First-principles data

Compound, Case, Functional, Remark, Result
As2Se3 (amorphous), "reaction Se-Se + H2 → Se-H + H-Se of one molecule with one Se-Se bond, lowest value found among bonds of this type", rev-vdW-DF2 on r2SCAN+rVV10 geometries, "barely checked against measurements; a learned potential made the glass; probably about 0.2 eV too low, to judge by coupled cluster on molecules", transition-state energy (relative to the free gas and the empty glass) 1.20 eV
densified amorphous SiO2, "reaction Si-O + H2 → Si-H + H-O of one molecule with one Si-O bond, at one 1.65 Å bond picked for a low transition state, with the attacked Si bonded to 4 O, and the leaving O to 2 Si at an angle of 123° to the bond", r2SCAN+rVV10, "barely checked against measurements; the glass is a bond-switching model; probably about 0.2 eV too low, to judge by coupled cluster on molecules", transition-state energy (relative to the free gas and the empty glass) 1.73 eV; activation barrier (from the molecule's lowest state beside the bond) 1.68 eV